First-principles data

Al2O3 layer on the 4H-SiC(0001) surface, O atom (bonded to 4 Al at 1.89 to 2.02 Å; 2.8 Å into the amorphous Al2O3 from the interface at the Si face (0001) of 4H-SiC) in a stack
functional: HSE06 ΔSCF
remark: atoms' shifts narrowly missed their lab check; one small model of the interface
O 1s core-level shift with respect to the mean binding energy in the a-Al2O3 interior: -0.19 eV